Computed values

Q: What does PBE give for Ag<sub>Cu</sub> in pyrite-type CuTe<sub>2</sub> (1 of 8 replaced)?
A: The lattice constant a is 6.702 Å, the mean distance from the doped site to its 6 nearest neighbours is 2.917 Å and the change in volume per atom is 2.214 %.